* dolomite MgCaC2O6 [R-3], -0.8% strain applied along the [11-20] axis: PBEsol static relative permittivity 7.9 [experiment: unstrained MgCaC2O6 (dolomite, R-3): static permittivity = 8]
* LuLi2NaP2 [P-3m1]: PBEsol static relative permittivity 30.1
* B1 thallium monochloride, -1% (110) biaxial strain: PBEsol static relative permittivity 19.2 [experiment: unstrained TlCl (phase not stated): static permittivity = 31.9 (at 1 MHz)]
* TiPbBa2O6 [Fm-3m], +2% (001) biaxial strain: PBEsol static relative permittivity 84.1